{"compound": "Os", "space_group": "P63/mmc", "method": "r2SCAN+rVV10", "bulk elastic modulus [GPa]": 442, "experimental value": "bulk modulus = 389 GPa (hcp, powder, 298 K, isothermal, third-order Birch-Murnaghan fit, quasi-hydrostatic, X-ray diffraction)"}
{"compound": "scheelite LiGdF4", "method": "r2SCAN, Reuss's bound at 300 K", "bulk elastic modulus [GPa]": 77, "experimental value": "bulk modulus = 76 GPa (Birch-Murnaghan fit)"}
{"compound": "V6O13", "space_group": "C2/m, monoclinic", "method": "PBE0", "bulk elastic modulus [GPa]": 174}
{"compound": "YAl2", "space_group": "Fd-3m, cubic", "method": "HSE06+D3", "bulk elastic modulus [GPa]": 93, "experimental value": "bulk modulus = 80 GPa"}